Computed values

KTl2Cl3 [Immm, #71]; r2SCAN+rVV10; conduction-band density-of-states effective mass 0.94 m₀; effective density of states for electrons at T = 300 K 2.3e+19 per cm³; energy distance from the lowest conduction band to the next 0.54 eV; hole effective mass m_h* 0.87 m₀; effective hole mass for density of states calculations 1.8 m₀; hole effective density of states (Nv) at 300 K 6e+19 per cm³
Hf6PtAu [Pm-3, #200]; DFT (r2SCAN); volume per atom 20 Å³/atom
Zr4RuN2 [Cmcm, #63]; DFT (r2SCAN); reflectance at 450 nm 45 %; reflectance at 550 nm 49 %; reflectance at 633 nm 54 %; reflectance at 650 nm 56 %
Mg5ZnAl2 [Cmcm, #63]; DFT (r2SCAN); average Bader volume of Mg 13.0 Å3; average Bader volume of Zn 27.9 Å3; average Bader volume of Al 32.9 Å3
CaNi2Ga3 [Cmcm, #63]; DFT (r2SCAN); shortest Ni–Ga bond length 2.36 angstrom; shortest Ca–Ga bond length 3.09 angstrom
ZnBeI4 [I222, #23]; r2SCAN+rVV10; volume per atom 36 Å³/atom
AgMoF6 [P-1]; r2SCAN+U; second-order elastic constant C24 3.8 GPa; second-order elastic constant C25 -3.8 GPa; second-order elastic constant C26 0.5 GPa; second-order elastic constant C34 -0.8 GPa; second-order elastic constant C35 0.6 GPa; second-order elastic constant C36 -0.1 GPa
BaHgNiF6 [P-31c, #163]; r2SCAN+U; absolute value of the spin moment μ_S at the Ni site (SOC included) 1.75 Bohr magnetons; total spin magnetic moment with spin-orbit coupling 2.00 μB per formula unit
Ba2VSe5 [Cm, #8]; r2SCAN+rVV10; V_zz(V) 2.40 ×10²¹ V/m²; η_Q(V) 0.34; abs(C_Q) for V 3.02 MHz; highest pure quadrupole resonance frequency of vanadium 0.638 MHz
BaAgP [P213, #198]; r2SCAN+rVV10; G 16.7 GPa; Young modulus 44.7 GPa; Poisson coefficient 0.34; ρ_calc 5.77 g/cm³; hydrostatic bulk modulus 46.3 GPa; universal elastic anisotropy (A_U) 1.9
V3Cr2Fe [P4/mmm, #123]; DFT (r2SCAN); volume scaling exponent of the magnetic moment 3.12; hydrostatic bulk modulus 134 GPa
La3InS6 [Cmc21, #36]; r2SCAN+rVV10; slope of E_g versus pressure 0.0 meV/GPa; computed change in band gap per unit volumetric strain 0.00 eV; computed direct-gap volume deformation potential a_V 0.78 eV; hydrostatic bulk modulus 61.3 GPa
Rb2AgCl3 [Pnma]; r2SCAN+rVV10; average electron effective mass 0.45 m₀
Ra2MnAs2 [Ibam]; r2SCAN+rVV10; average electron effective mass 0.46 m₀
Nb2PdSe5 [C2/m]; DFT (r2SCAN); Drude plasma frequency 1.06 eV; r.m.s. Fermi speed 1.67 ×10⁵ m/s; bulk resistivity × electron mean free path 85.7 ×10⁻¹⁶ Ω m²; plasma frequency along the direction where it is lowest 0.87 eV; largest principal plasma frequency 1.21 eV; resistivity–mean free path product along the best axis 69.7 ×10⁻¹⁶ Ω m²
V6WMo [P4/mmm]; DFT (r2SCAN); computed E_gap 0.0 eV